First-principles data

Boltzmann equation in r2SCAN+U, with O's mass set to 4 predicts that cubic WO₂ (Fm3̄m, cubic) (temperature: 300, mass of: O, mass: 4.0) (remark: without scattering by spins) has a r2SCAN+U phonon thermal conductivity in the b direction at 300 K from the Boltzmann transport equation with one element's atomic mass changed of 102.53 W/(m·K) and a κph ∥ c (300 K, phonon BTE, r2SCAN+U, mass of one atomic species changed) of 102.53 W/(m·K).